{"formula": "Ti3ZrTe8", "sg": "R-3m, No. 166", "case": "two-dimensional crystal, 2 monolayers", "xc": "mTASK", "E_vac − EF [eV]": 4.60}
{"formula": "Pb5S4Te", "sg": "Immm", "case": "(001) surface, 10.6 Å film", "xc": "DFT (PBEsol)", "E_vac − EF [eV]": 4.45}
{"formula": "Hf2Rh2Au", "sg": "P4/mbm", "case": "(100) surface, 3.7 Å film", "xc": "DFT (r2SCAN)", "E_vac − EF [eV]": 4.53}
{"formula": "AlRh2Mg2", "sg": "P4/mbm, No. 127", "case": "(100) surface plane, film thickness 6.3 Å", "xc": "r²SCAN+rVV10", "E_vac − EF [eV]": 3.86}
{"formula": "CuNi3Y2", "sg": "P6_3/mmc, No. 194", "case": "(10-10) surface plane, film thickness 13.2 Å", "xc": "hybrid DFT (HSE06)", "E_vac − EF [eV]": 2.96}
{"formula": "ZnEr", "case": "film with its surfaces parallel to the (110) planes, thickness ~7 Å, Lu replacing the outermost Er atoms", "xc": "DFT (r2SCAN)", "remark": "doubtful", "E_vac − EF [eV]": 3.89}
{"formula": "V3B3C", "sg": "Cmcm, No. 63", "case": "(001) surface plane, film thickness 4.4 Å", "xc": "DFT (r2SCAN)", "E_vac − EF [eV]": 4.57}
{"formula": "BaYBi", "sg": "I4/mmm", "case": "(100) surface, 7.3 Å film", "xc": "DFT (r2SCAN)", "E_vac − EF [eV]": 2.75}
{"formula": "Ru3TiP2", "sg": "Pmc2_1, No. 26", "case": "(010) surface plane, film thickness 13.6 Å", "xc": "DFT (r2SCAN)", "E_vac − EF [eV]": 3.98}
{"formula": "Ni8N", "sg": "Fm-3m", "case": "(111) surface, 12.3 Å film", "xc": "DFT (r2SCAN)", "E_vac − EF [eV]": 5.14}
{"formula": "Cu5Rh", "sg": "Cmmm, No. 65", "case": "(100) surface plane, film thickness 3.7 Å", "xc": "DFT (PBEsol)", "E_vac − EF [eV]": 4.94}
{"formula": "In5S7", "sg": "C2/m, No. 12", "case": "(110) surface plane, film thickness 3.6 Å", "xc": "r²SCAN+SOC", "E_vac − EF [eV]": 5.00}
{"formula": "Mn3Co", "sg": "P4/mmm", "case": "(110) surface, 7.9 Å film", "xc": "DFT (PBEsol)", "remark": "doubtful", "E_vac − EF [eV]": 4.95}
{"formula": "Pt2RhMg3", "sg": "P-3m1, No. 164", "case": "(10-10) surface plane, film thickness 3.8 Å", "xc": "optPBE-vdW", "E_vac − EF [eV]": 3.69}
{"formula": "Sn2NbS6", "case": "neutral S vacancy (V(S)) (next to 1 Nb and 2 Sn) in a sheet, periodic cell with 27 atoms", "xc": "DFT (PBEsol)", "remark": "doubtful", "E_vac − EF [eV]": 5.53}
{"formula": "Al2NiPd3Zr2", "sg": "P3m1, No. 156", "case": "(11-20) surface plane, film thickness 8.4 Å", "xc": "SOGGA", "E_vac − EF [eV]": 4.31}
{"formula": "IrNi5Zn4", "sg": "P4/mmm", "case": "(101) surface, 7.8 Å film", "xc": "DFT (r2SCAN)", "E_vac − EF [eV]": 4.31}
{"formula": "Ga3NiRh2Zr3", "sg": "P-62m, No. 189", "case": "(10-10) surface plane, film thickness 6.2 Å", "xc": "BEEF-vdW", "E_vac − EF [eV]": 3.95}
{"formula": "Sn5AuP4", "sg": "I4/mmm, No. 139", "case": "(100) surface plane, film thickness 7.8 Å", "xc": "rev-vdW-DF2", "E_vac − EF [eV]": 4.86}
{"formula": "ZnCo3", "sg": "R-3m, No. 166", "case": "(10-10) surface plane, film thickness 5.1 Å", "xc": "HSEsol", "E_vac − EF [eV]": 4.40}
{"formula": "ZrIr2Si", "sg": "Cmcm", "case": "(001) surface, 3.4 Å film", "xc": "r²SCAN+SOC", "E_vac − EF [eV]": 4.30}
{"formula": "USiS", "sg": "P4/nmm", "case": "(100) surface, 9.3 Å film", "xc": "DFT (r2SCAN)", "E_vac − EF [eV]": 3.63}
{"formula": "AlGa4La5", "sg": "P4/mmm, No. 123", "case": "(101) surface plane, film thickness 14.6 Å", "xc": "r²SCAN+SOC", "E_vac − EF [eV]": 3.23}
{"formula": "BiAsSe3", "case": "neutral Se vacancy (V(Se)) (next to 3 As) in a sheet, periodic cell with 45 atoms", "xc": "WC", "remark": "doubtful", "E_vac − EF [eV]": 4.38}
{"formula": "ScAl2", "sg": "P6/mmm", "case": "(11-20) surface, 13.4 Å film", "xc": "hybrid DFT (HSE06)", "E_vac − EF [eV]": 4.39}
{"formula": "Ge3C", "sg": "R-3m", "case": "(11-20) surface, 7.3 Å film", "xc": "DFT-LDA", "E_vac − EF [eV]": 4.38}
{"formula": "GaAg2S3", "sg": "Cc, No. 9", "case": "(010) surface plane, film thickness 6.0 Å", "xc": "DFT (PBEsol)", "E_vac − EF [eV]": 6.13}
{"formula": "V3W3Mo", "sg": "P-1", "case": "(010) surface, 12.6 Å film", "xc": "hybrid DFT (HSE06)", "E_vac − EF [eV]": 4.03}
{"formula": "Ga3Pt2Sc3", "sg": "P-62m, No. 189", "case": "(10-10) surface plane, film thickness 12.2 Å", "xc": "optB88-vdW", "E_vac − EF [eV]": 3.94}
{"formula": "InAg5Sr", "sg": "I-4m2, No. 119", "case": "(100) surface plane, film thickness 7.2 Å", "xc": "HSEsol", "E_vac − EF [eV]": 3.97}
{"formula": "Sc3GeTe2", "sg": "C2/c", "case": "(010) surface, 6.0 Å film", "xc": "DFT (r2SCAN)", "E_vac − EF [eV]": 3.62}
{"formula": "PdTi", "sg": "P4/mmm, No. 123", "case": "(110) surface plane, film thickness 9.9 Å", "xc": "DFT (r2SCAN)", "E_vac − EF [eV]": 4.13}